With LAK on r²SCAN geometries, we obtain for an O atom (bonded to 3 In and 1 Zn; 3.28 Å from the defect) at interstitial H (charge +1; as a hydroxyl; nearest metals In at 2.5 Å, In at 2.6 Å, In at 2.7 Å, Zn at 2.9 Å and Ga at 3.2 Å) in amorphous InGaZnO4 of low density (4.75 g/cm³) (remark: such values missed their lab check; a learned potential made the glass) a quadrupole coupling C_Q of ¹⁷O of 2.98 MHz.